Q: What does r²SCAN+rVV10 give for cadmium metavanadate (Cmce, #64)?
A: The formation energy is -2.32 eV per atom.

Task: estimate the r²SCAN+rVV10 result for Mo$_{2}$CrRbO$_{8}$ (P$\bar{3}$, #147).
Answer: volume 15.8 Å³ per atom

Q: What does DFT (PBE) give for CuRu$_{2}$Mn$_{6}$ (I4/mmm, #139)?
A: The largest atomic moment is 2.95 μB, the magnetisation is 0.00 T and the size of the spin polarisation at Fermi level is 0.0 %.

Task: estimate the DFT (r2SCAN) result for AuCuO$_{2}$ (R$\bar{3}$m, #166).
Answer: volume 11.8 Å³ per atom

Q: What does DFT (r2SCAN) give for Al$_{4}$TiZr (P6$_{3}$mc, #186)?
A: The calculated band gap is 0.00 eV.

Q: What does DD-r²SCANH with spin-orbit coupling give for Ca$_{3}$As$_{4}$ (Fdd2, #43)?
A: The excess of the least direct gap over the band gap by DD-r2SCANH is 0.29 eV.

Q: What does r²SCAN+U give for Na₂CoF₄ (No. 227)?
A: The largest atomic moment is 2.55 μB, the magnetisation is 0.00 T and the lead of parallel spins over the best other order is -1 meV per magnetic atom.

Task: estimate the HSEsol result for SrLiSF (P4/nmm, #129).
Answer: volume 16.9 Å³ per atom

Task: estimate the DFT (PBE) result for Rb2Li4Ba3H11 (I4/mmm).
Answer: volume 16.9 Å³ per atom

Q: What does r²SCAN+U give for lithium chromate(V) (P$\bar{4}$3m, #215)?
A: The calculated least direct gap is 0.75 eV.

Task: estimate the DFT (PBE) result for calcite-type indium(III) borate (R$\bar{3}$c, #167).
Answer: formation energy -2.02 eV per atom

Task: estimate the DFT (r2SCAN) result for CdGd$_{2}$Ge$_{2}$ (P4/mbm, #127).
Answer: calculated band gap 0.00 eV

Task: estimate the r²SCANh result for brookite (titanium(IV) oxide).
Answer: net magnetic moment 0.00 μB per atom

Task: estimate the DFT (r2SCAN) result for Ba2Rh2Ir2B (Imm2).
Answer: shear modulus 33 GPa and Young's modulus 91 GPa

Q: What does r²SCAN+U give for MnNi$_{3}$O$_{4}$ (Pm$\bar{3}$m, #221)?
A: The largest atomic moment is 4.16 μB, the magnetisation is 0.00 T and the lead of parallel spins over the best other order is -84 meV per magnetic atom.

Q: What does DFT (PBE) give for H$_{3}$B$_{7}$O$_{9}$ (R3, #146)?
A: The density is 0.70 g/cm³ and the cohesive energy is 5.99 eV/atom.